1. near-interface In_Hf in an a-HfO$_{2}$/a-InGa$_{3}$Zn$_{2}$O$_{8}$ stack, a-HfO$_{2}$ side, 5.7 Å from interface 1, site with 7 O nearest neighbors: r2SCAN (remark: one site in one model; a metastable level in HSE06; the glass itself may hold the carrier; the same calculation in HSE06 missed its lab check) 0/-1 CTL referenced to the VBM of amorphous InGa$_{3}$Zn$_{2}$O$_{8}$ 0.52 eV
2. near-interface Cu_Ga in an a-Al$_{2}$O$_{3}$/a-InGa$_{3}$Zn$_{2}$O$_{8}$ stack, a-InGa$_{3}$Zn$_{2}$O$_{8}$ side, 0.4 Å from interface 1, site with 4 O nearest neighbors: HSE06 (remark: one site in one model; includes a wider rearrangement of the stack; involves a charge at which the stack's own anions bond to each other; not converged with the cell's size; an unsure charge correction; a broken-symmetry spin state; its depth differs with its charge) +4/-1 CTL referenced to the VBM of amorphous InGa$_{3}$Zn$_{2}$O$_{8}$ 1.35 eV, E$_{C}$ − E$_{t}$ (+4/-1, a-InGa$_{3}$Zn$_{2}$O$_{8}$) 1.51 eV, +4/-1 CTL referenced to the VBM of amorphous Al$_{2}$O$_{3}$ 1.09 eV, E$_{C}$ − E$_{t}$ (+4/-1, a-Al$_{2}$O$_{3}$) 4.35 eV